Computed values

[r2SCAN] delta-WN in P6̄m2: calculated energy gap = 0.00 eV
[r2SCAN] Ruddlesden–Popper Sr3Ti2O7 in I4/mmm, no spin: formation energy per atom = -3.40 eV atom⁻¹
[HSE06] MgZr₂O₅ in Cmcm: calculated direct band gap = 6.17 eV
[r2SCAN+rVV10] In₆Se₇ in P2₁/m: Debye sound velocity = 2.07 km/s, highest acoustic velocity v_max over all propagation directions = 3.66 km/s, speed of the slowest acoustic mode in its slowest direction = 1.60 km/s, polycrystalline specific acoustic impedance ρv_L = 20.9 MRayl, minimum lattice thermal conductivity at 300 K (Cahill model) = 0.44 W/m-K
[r2SCAN] Sr₇Bi₃O₂ in I4/mmm, (110)-oriented surface: surface energy per unit area = 0.49 J/m2
[r2SCAN+rVV10] HgSbAs in P3m1: formation energy per atom = 0.05 eV atom⁻¹
[r2SCAN+rVV10] Tl₂Cu₂SnS₄ in Fmm2: K_0 = 46 GPa
[r2SCAN+rVV10] Bi₂Sb₂Te₃Se₃ in R3m, (101̄7)-oriented surface: surface energy per unit area = 0.46 J/m2
[G0W0 with spin-orbit coupling] AgZn₂AlTe₄ in I4̄2m: calculated energy gap = 2.10 eV
[r2SCAN] Y₂Pd₄Zn₃ in Cmce: calculated energy gap = 0.00 eV
[RPBE] Nd₄Mg₇Ge₆ in C2/m (remark: −0.82 eV on another face): DFT-RPBE adsorption energy E_ads of H = -0.58 eV
[r2SCAN] LaNi₄Cu in P6̄m2, (213̄0)-oriented surface: surface energy per unit area = 1.83 J/m2
[HSE06] α-SrCr₂O₄: formation energy per atom = -2.58 eV atom⁻¹
[r2SCAN] CdHf₄N₃ in P6₃/mmc: volumetric mass density = 12.76 g/cm³, energy relative to competing phases = 35 meV atom⁻¹, cohesive energy = 6.56 eV atom⁻¹, N(E_F) = 0.39 per eV per atom
[r2SCAN] Mg₂Ti₅C₃ in R3̄m: shear modulus μ = 57 GPa, Young's modulus (Y) = 147 GPa
[r2SCAN] CuAsSe in Pnma: K_0 = 69 GPa
[PBEsol] Y4ZnN3 in P63/mmc (remark: the magnetic order is undecided): maximum local moment m_max = 0.11 Bohr magnetons, spontaneous magnetization = 0.05 T, Fermi-level spin polarization magnitude = 17 %
[r2SCAN] Zr₂N in P4₂/mnm: formation energy per atom = -1.38 eV atom⁻¹
[HSE06] CaGa₂O₄ in Pna2₁: calculated energy gap = 4.87 eV
[r2SCAN] Mg₄AuTi₅O₁₆ in P1: shear modulus μ = 59 GPa, Young's modulus (Y) = 154 GPa
[r2SCAN+rVV10] Ag2InTe3 in Cc (remark: with most of the surface rearranged): Wulff shape elongation = 1.05, flatness of the Wulff polyhedron = 1.02, area-averaged γ of the equilibrium crystal shape (ECS) = 0.40 J/m2, formation energy ΔE_f for a 5 nm crystallite = -0.081 eV atom⁻¹, sphericity (Wulff construction) = 0.96
[HSE06] CuGa₃As₂Te₂ in P4̄m2: hole Fermi surface complexity factor (HSE06) = 0.7, m_h* in the lightest direction (HSE06) = 0.29 m_e, largest principal hole effective mass (HSE06) = 0.58 m_e, minimum vertical separation between the two highest valence bands near the VBM (HSE06) = 0.12 eV, assured HSE06 complexity factor for holes = 0.7, assured m*_DOS,h (HSE06) = 0.28 m_e
[G0W0 with spin-orbit coupling] Sr2NbO3N in Cmcm: calculated energy gap = 1.76 eV
[HSE06] Ag₄SiO₄ in P4₂/n: calculated direct band gap = 2.38 eV, calculated electronic band gap E_g with SOC included = 1.78 eV
[r2SCAN+rVV10, against HSE06's band edges] BiSb₇Te₁₂ in C2/m, nitrogen in an interstitial position (Nᵢ): deepest defect level measured from the nearest band edge = 0.12 eV
[HSE06] orthorhombic CaVO3 in Pnma: total magnetic moment per atom = 0.00 μB per atom
[r2SCAN] Fe5Ga2Si in C2/m: mean energy for a set of vacant lattice sites = 0.52 eV
[r2SCAN] YNi₄Si in Cmmm: K_0 = 169 GPa
[r2SCAN+rVV10] C₆H₆O₈N₄F₄ in P2₁/c: self-trapped hole level depth = 2.73 eV, self-trapping energy E_ST of a hole = 1.119 eV
[r2SCAN+rVV10] In₂BiSe in P3̄m1, neutral selenium monovacancy (VSe), μ_Se at the Se-rich limit: formation energy = 1.50 eV
[r2SCAN] MnCo₃Ge₂ in P3̄m1, (0001)-oriented surface: surface energy per unit area = 1.44 J/m2
[HSE06+D3] ZnIn₂GeN₄ in I4̄2m: calculated energy gap = 1.69 eV